First-principles data

Ba5LaO6 (C2/m)
functional: r2SCAN
elastic constant (C11): 135 GPa
elastic constant (C12): 54.7 GPa
elastic constant (C13): 55.9 GPa
elastic constant (C22): 131 GPa
elastic constant (C23): 53.5 GPa
elastic constant (C33): 133 GPa

Rb₂Cu₂ThTe₄ (#12)
functional: r2SCAN+rVV10
elastic constant (C44): 13.2 GPa
elastic constant (C55): 16.6 GPa
elastic constant (C66): 13.7 GPa
elastic constant (C15): 0.4 GPa
elastic constant (C25): -0.5 GPa
elastic constant (C35): 3.3 GPa

MgPd2F8 (C2/m)
functional: r2SCAN
elastic constant (C11): 127 GPa
elastic constant (C12): 27.4 GPa
elastic constant (C13): 26.3 GPa
elastic constant (C22): 158 GPa
elastic constant (C23): 38.1 GPa
elastic constant (C33): 127 GPa

Mg₂B (#166)
functional: r2SCAN
elastic constant (C11): 190 GPa
elastic constant (C12): 34.0 GPa
elastic constant (C13): 17.7 GPa
elastic constant (C33): 119 GPa
elastic constant (C44): 23.6 GPa
elastic constant (C14): 3.4 GPa

triiron silicide (#221)
functional: r2SCAN
elastic constant (C11): 219 GPa
elastic constant (C12): 145 GPa
elastic constant (C44): 131 GPa

dicobalt nitride (#58)
functional: r2SCAN
elastic constant (C44): 109 GPa
elastic constant (C55): 115 GPa
elastic constant (C66): 123 GPa

potassium fluoroselenite (#11)
functional: r2SCAN
elastic constant (C11): 50.6 GPa
elastic constant (C12): 17.2 GPa
elastic constant (C13): 10.3 GPa
elastic constant (C22): 39.2 GPa
elastic constant (C23): 8.7 GPa
elastic constant (C33): 33.3 GPa

Dy₂Te₄SO₁₄ (#2)
functional: r2SCAN
elastic constant (C45): -1.2 GPa
elastic constant (C46): 2.4 GPa
elastic constant (C56): -0.2 GPa

praseodymium metaphosphate (#20)
functional: r2SCAN
elastic constant (C44): 13.2 GPa
elastic constant (C55): 19.9 GPa
elastic constant (C66): 29.6 GPa

C₂₄H₁₉NO₅S (#1)
functional: r2SCAN+rVV10
elastic constant (C44): 7.0 GPa
elastic constant (C55): 9.9 GPa
elastic constant (C66): 7.0 GPa
elastic constant (C14): -1.5 GPa
elastic constant (C15): -0.2 GPa
elastic constant (C16): 0.0 GPa

ScHf₂Co₄Si₄ (#71)
functional: r2SCAN
elastic constant (C44): 105 GPa
elastic constant (C55): 123 GPa
elastic constant (C66): 136 GPa

A-site-ordered perovskite PrCu₃Fe₄O₁₂
functional: r2SCAN+U
elastic constant (C11): 348 GPa
elastic constant (C12): 138 GPa
elastic constant (C44): 104 GPa

MgFeP₄O₁₂ (#15)
functional: r2SCAN+U
elastic constant (C11): 91.8 GPa
elastic constant (C12): 36.1 GPa
elastic constant (C13): 42.8 GPa
elastic constant (C22): 143 GPa
elastic constant (C23): 64.9 GPa
elastic constant (C33): 117 GPa

Sc₆Ru₅Pt (#65)
functional: r2SCAN
elastic constant (C44): 52.8 GPa
elastic constant (C55): 53.4 GPa
elastic constant (C66): 88.9 GPa

CuC10N2H6I4Cl2 (P-1)
functional: r2SCAN+rVV10
elastic constant (C45): -2.9 GPa
elastic constant (C46): -3.6 GPa
elastic constant (C56): 2.9 GPa

ScCoGa₄ (#63)
functional: r2SCAN
elastic constant (C44): 42.6 GPa
elastic constant (C55): 66.9 GPa
elastic constant (C66): 44.8 GPa